Simulation summary

At the r²SCAN level, Si-site W (W_Si) in orthorhombic BeSiN2 (on 1 of 16 sublattice sites) shows a calculated largest gap near EF of 2.632 eV and a calculated electronic gap between occupied and empty levels of 1.512 eV.
At the PET-MAD-S 1.6+D3(BJ) (machine-learned potential) level, ordered Al0.5In1.5Se5 (P1) shows a volume of 27.0 Å^3/atom.
According to PBEsol, a SrMg2Sn2(100) slab (P4/nmm) (4.7 Å thick film) (remark: doubtful) has a N(E) within ~0.2 eV of EF of 0.368 states/eV per atom.
According to BEEF-vdW, the neutral N vacancy (Vac_N) in TiVN (P3m1) (cell size N_atoms = 27) has a N(E) within ~0.4 eV of EF of 0.672 states/eV per atom.
At the PBEsol+DMFT level, Ni substituting for Rh in SrRh2O6 (P-31m) (1 in 6) shows a maximum PM-phase persistent d-shell moment of 0.560 μB and a maximum instantaneous local moment of a d shell of 1.604 μB.
According to HISS+SOC, the (001) facet of marrite (AgPbAsS3) (10.9 Å thick film) has an E_vac − E_VBM of 6.27 eV.
According to r²SCAN, MgNb17C9 (Cm) has a N(E) within ~0.4 eV of EF of 0.469 states/eV per atom.
According to rVV10, a 2D slab of ordered PtS0.5Se1.5 (Pm) (2 monolayers) (remark: doubtful) has an E_vac − E_VBM of 5.52 eV.
At the r2SCAN-L level, a SrAu5Zn(100) slab (I-4m2) (7.1 Å thick film) shows a work function of 4.35 eV.
According to r2SCAN-L, PdAl6Ge2 (P31m) has a N(E) within ~0.4 eV of EF of 0.314 states/eV per atom.
At the r²SCAN level, the (100) surface of BaInAlTe4 (P4/nbm) (12.8 Å film) shows an E_surf of 0.21 J m-2.
According to vdW-DF-cx, Cl-site S (S_Cl) (3-fold site) in α-Y2NCl3 (on 1 of 12 sublattice sites) has a net spin magnetisation per cell of 1 μB and a max. atomic spin moment ms of 0.457 μB.